Simulation summary

Within r²SCAN, YFeS₂ [I4₁22, No. 98] is found to have a calculated energy band gap of 0.28 eV. Pb₃GeO₅ [P2₁, No. 4] was studied in PBE, where its calculated energy band gap equals 2.30 eV. CsOs₂P₂ [I4/mmm, No. 139] (spin polarization neglected) was studied in r²SCAN, where its calculated energy band gap equals 0.00 eV. Within HSE06, LaCuZnAs₂ [Cm, No. 8] is found to have a calculated energy band gap of 0.31 eV.